Computed values

AgCuZnSiTe4 [I-4] was studied in DFT (PBEsol), where its frequency of the lowest Γ-point optical mode (negative values denote imaginary frequencies) equals 37.93 cm-1. Within MACE-MPA-0 (machine-learned potential), Ba2LaPdO6 [Fm-3m] is found to have a frequency of the lowest Γ-point optical mode (negative values denote imaginary frequencies) of -83.80 cm-1. ordered Ba0.5Sr1.5Zn [P4mm] (-1% [001] uniaxial strain) was studied in SevenNet-0 (machine-learned potential), where its frequency of the lowest Γ-point optical mode (negative values denote imaginary frequencies) equals 26.10 cm-1. Within DFT (PBEsol), IrNi7 [Fm-3m] is found to have a frequency of the lowest Γ-point optical mode (negative values denote imaginary frequencies) of 114.4 cm-1. LiFeI4 [I-4] was studied in r2SCAN meta-GGA (remark: not the ground state), where its frequency of the lowest Γ-point optical mode (negative values denote imaginary frequencies) equals 30.72 cm-1. InHOSe [P21/m] was studied in DFT (PBEsol), where its frequency of the lowest Γ-point optical mode (negative values denote imaginary frequencies) equals 58.90 cm-1. Li2HgCl4 [I-42m] (at p = 0.5 GPa) was studied in r2SCAN meta-GGA, where its frequency of the lowest Γ-point optical mode (negative values denote imaginary frequencies) equals 54.47 cm-1, its ε_∞ (isotropic average) equals 2.951, its long-wavelength index of refraction (isotropic average) equals 1.718 and its birefringence n_∥ − n_⊥ relative to the optic axis equals 0.024. Within rev-vdW-DF2, Y3C [Immm] is found to have a frequency of the lowest Γ-point optical mode (negative values denote imaginary frequencies) of 106.9 cm-1. TaZr2S6 [P-3m1] (keeping the TaZr2Se6 lattice) was studied in r²SCAN+D3(BJ), where its frequency of the lowest Γ-point optical mode (negative values denote imaginary frequencies) equals 13.14 cm-1. Ni2TaPO7 [Cm] was studied in HSE06 hybrid DFT (remark: not the ground state), where its frequency of the lowest Γ-point optical mode (negative values denote imaginary frequencies) equals 88.03 cm-1. In the lab, unstrained CsNO3 (hexagonal, P31) shows a refractive index of 1.55. CsNO3 (cesium nitrate) [Pmmn] (under biaxial strain of +1% in the (100) plane) was studied in SOGGA, where its frequency of the lowest Γ-point optical mode (negative values denote imaginary frequencies) equals 43.52 cm-1, its ε_∞ (isotropic average) equals 2.534 and its long-wavelength index of refraction (isotropic average) equals 1.592. Ag4SrSb2 [R-3m] (keeping the Ag4SrAs2 lattice) was studied in r2SCAN meta-GGA, where its frequency of the lowest Γ-point optical mode (negative values denote imaginary frequencies) equals 59.49 cm-1. Within r2SCAN meta-GGA, fluorite-type AuIn2 (under biaxial strain of +1% in the (110) plane) is found to have a frequency of the lowest Γ-point optical mode (negative values denote imaginary frequencies) of 109.8 cm-1. Sc3SeO2 [Immm] was studied in DFT (PBEsol), where its frequency of the lowest Γ-point optical mode (negative values denote imaginary frequencies) equals -136.9 cm-1. Na2BaSrAs2 [P-4m2] was studied in r2SCAN meta-GGA, where its frequency of the lowest Γ-point optical mode (negative values denote imaginary frequencies) equals 61.20 cm-1. Within r²SCAN+rVV10, Mo4S3SeTe4 [P3m1] is found to have a frequency of the lowest Γ-point optical mode (negative values denote imaginary frequencies) of 16.07 cm-1. Within PET-OMat-S (machine-learned potential), ScTiMn4 [F-43m] (biaxially strained by -3% in the (111) plane, cell otherwise fixed) is found to have a frequency of the lowest Γ-point optical mode (negative values denote imaginary frequencies) of 187.9 cm-1. Within r²SCAN+D3(BJ), Cd2SrWO6 [C2/m] is found to have a frequency of the lowest Γ-point optical mode (negative values denote imaginary frequencies) of 33.46 cm-1, an ε_∞ (isotropic average) of 4.857 and a long-wavelength index of refraction (isotropic average) of 2.204. Within MACE-MPA-0 (machine-learned potential), ZrNbGe2Sb2 [P4mm] (under biaxial strain of -2% in the (001) plane) is found to have a frequency of the lowest Γ-point optical mode (negative values denote imaginary frequencies) of 104.7 cm-1. Within DFT (PBEsol), Mn2GaGe [Fm-3m] is found to have a frequency of the lowest Γ-point optical mode (negative values denote imaginary frequencies) of 173.6 cm-1. Within MACE-MPA-0 (machine-learned potential), Cr5Te [Cmmm] (at p = 8 GPa) is found to have a frequency of the lowest Γ-point optical mode (negative values denote imaginary frequencies) of 63.56 cm-1. AuCd2AlSe4 [I-42m] was studied in PET-MAD-S 1.6 (machine-learned potential), where its frequency of the lowest Γ-point optical mode (negative values denote imaginary frequencies) equals -36.75 cm-1. Within PET-OMat-S (machine-learned potential), stannite Cu2HgSnS4 (+2% [110] uniaxial strain) is found to have a frequency of the lowest Γ-point optical mode (negative values denote imaginary frequencies) of 42.81 cm-1. Within DFT (PBEsol), Ba4SnSiS8 [Pm] is found to have a frequency of the lowest Γ-point optical mode (negative values denote imaginary frequencies) of 37.44 cm-1, an ε_∞ (isotropic average) of 5.217 and a long-wavelength index of refraction (isotropic average) of 2.284.